With hybrid DFT (HSE06), we obtain for Mn replacing Hg in cinnabar-type mercury monoxide (1 in 12) (remark: doubtful: it includes the strain energy of another functional's geometry) a substitutional energy of -2.27 eV.
With r2SCAN+rVV10, we obtain for Al replacing Ir in IrCa4O6 in R-3c (1 in 4) a substitutional energy of -5.65 eV.
Calculations on As substituting for Zn in ZnO in F-43m (1 in 16) with DFT (r2SCAN) yield a substitutional energy of 3.82 eV.
With optB88-vdW, we obtain for Y replacing Ca in Al4Pd3Ca2Ge in P-4m2 (1 in 8) (remark: doubtful: it includes the strain energy of another functional's geometry) a substitutional energy of -0.38 eV.
Calculations on Sc replacing Zr in Pt3RuZr2Si4 in P-4m2 (1 in 8) with SevenNet-0 (machine-learned potential) yield a substitutional energy of -0.37 eV.
With DFT-PBEsol, we obtain for Cu replacing Mn in GaCr3Mn2S8 in R-3m (1 in 4) a substitutional energy of 0.33 eV.
Calculations on Ga substituting for Al in Ce3AlC in R-3m (1 in 7) with DFT (r2SCAN) (remark: doubtful: it includes the strain energy of another functional's geometry) yield a substitutional energy of -0.37 eV.
With rev-vdW-DF2, we obtain for Sb substituting for Ge (site 1 of 5) in SnSi6C2Ge5 in P1 (1 in 10) (remark: doubtful: it includes the strain energy of another functional's geometry) a substitutional energy of 1.15 eV.
Calculations on K replacing Na (site 4 of 4) in MgNa4Ge2Se6 in C2 (1 in 8) with MACE-MPA-0+D3(BJ) (machine-learned potential) yield a substitutional energy of -0.01 eV.
With DFT (r2SCAN), we obtain for Sn substituting for In (site 1 of 2) in Au12CuIn3 in P4/mmm (1 in 6) a substitutional energy of 0.65 eV.
Calculations on Si substituting for In in Pd2InGa in P4/mmm (1 in 8) with hybrid DFT (HSE06) yield a substitutional energy of 1.13 eV.
With DFT (r2SCAN), we obtain for In replacing Mg in karrooite (magnesium dititanate) (1 in 6) (remark: doubtful) a substitutional energy of 3.89 eV.
With SevenNet-0 (machine-learned potential), we obtain for Co replacing Ir in Pd7Ir in Fm-3m (1 in 4) a substitutional energy of -0.25 eV.
With hybrid DFT (HSE06), we obtain for N replacing Se in rock-salt lead monoselenide in Fm-3m (1 in 16) (remark: doubtful: it includes the strain energy of another functional's geometry) a substitutional energy of 4.42 eV.
Calculations on Ru replacing Ir in Ga9Ir2Ba in P6/mmm (1 in 4) with SevenNet-0 (machine-learned potential) yield a substitutional energy of 0.13 eV.
Calculations on Na replacing Pb (next to 6 Se) in Pb5Se2Te3 in C2/m (1 in 15) with MACE-MPA-0 (machine-learned potential) yield a substitutional energy of -0.75 eV.